Calculated properties

PBEsol ΔSCF on r2SCAN geometries run on zinc blende Si₀.₅Ge₀.₅, Rh on the Si site, an ordered alloy, charge +1, atom: Ge with 1 Rh at 2.39 Å and 3 Si at 2.42 Å, 2.4 Å from the defect (remark: such values missed their lab check; one k-point can split like atoms by about 0.3 eV; less sure, as charge may have moved towards the hole) finished: change in germanium 2p binding energy from its perfect-crystal value = 0.16 eV
r2SCAN+rVV10 run on AlMeCl2 adsorbed on bare Cu(111), molecular adsorption, coverage 1.14 nm⁻² finished: shortest Al_ads–Cu_surf bond distance = 2.48 Å, shortest Cl_ads–Cu_surf bond distance = 2.46 Å, largest Al-Cl bond length change, adsorbed minus free molecule = 0.146 Å, largest Al-C bond length change, adsorbed minus free molecule = 0.022 Å, largest C-H bond length change, adsorbed minus free molecule = 0.002 Å
LDA on r2SCAN+rVV10 geometries run on vacuum-separated Hf₀.₅Zr₀.₅O₂ (1̄11) slab containing 6 cation layers and constructed from the monoclinic structure (space group P21/c), Hf and Zr in alternate planes, bare, doped with 1 Si for Hf per 44 Å² cell, dopants in the outermost cation layer (remark: not checked against measurements) finished: reaction energy for Si doping from alpha-cristobalite, expelling monoclinic-phase HfO₂ = 0.843 eV per Si, vacuum-level offset of the doped film minus that of the undoped film (dopant-side face relative to the opposite face) = 0.67 eV
RPBE on rescaled r2SCAN geometries (VASP) run on cubic Ru (Fm3̄m, No. 225), Mo_Ru at the (111) intrinsic stacking fault, referenced to the corresponding site in the bulk crystal (remark: not checked against measurements) finished: E_site at d = 1.1 Å from the fault center (hexagonal layer) = -0.016 eV, segregation energy in a cubic-stacked layer 3.2 Å from the fault centre = 0.003 eV, segregation energy in a cubic-stacked layer 5.4 Å from the fault centre = -0.012 eV
transition-state theory on ωB97M(2)//PBE0-D3(BJ) run on the gas-phase reaction SnH3(SH) → SnH2 + H2S (remark: not checked against measurements) finished: log10 of the first-order rate coefficient at the high-pressure limit, in s⁻¹, at 200 °C = -8.3, log10 of the first-order rate coefficient at the high-pressure limit, in s⁻¹, at 300 °C = -4.5, log10 of the first-order rate coefficient at the high-pressure limit, in s⁻¹, at 400 °C = -1.8
optB88-vdW//r2SCAN+rVV10 run on a-SiO₂ with a surface OH coverage of 4.1 per nm², inhibitor layer of HCOOH (bound by HCOOH + OH* → CHO2* + H2O), 1.45 nm² surface unit cell (remark: r2SCAN+rVV10 missed its lab check on layers' densities and losses; one patch of a glass that a learned potential made; the slab has a lower form) finished: reaction energy per added molecule from 0 to 0.7 per nm² = -0.08 eV, reaction energy per added molecule from 0.7 to 1.4 per nm² = 0.13 eV, reaction energy per added molecule from 1.4 to 2.1 per nm² = 0.26 eV, reaction energy per added molecule from 2.1 to 2.8 per nm² = 0.26 eV, reaction energy per added molecule from 2.8 to 3.4 per nm² = 0.34 eV
ωB97M-V//ωB97X-D3(BJ) run on bond cleavage in isolated CoI(CO)⁻ giving CoI⁻ + CO (remark: not checked against measurements; unsure, as CCSD(T) disagrees; spin-contaminated; a ground state's spin is unsure) finished: energy of dissociation at 0 K = 1.82 eV
vdW-DF2 run on GaCl3 adsorbed on bare Ir(111), coverage 0.98 per nm², reacted: split into GaCl2 (on Ir) and Cl (on Ir), 1 Ga-Cl bond opened (remark: the same calculation in r2SCAN+rVV10 missed its lab check; counts from the monomer, though the vapour can be largely dimers; other products may be lower) finished: adsorption energy of the reacted state relative to the gas-phase molecule (negative if exothermic) = -1.56 eV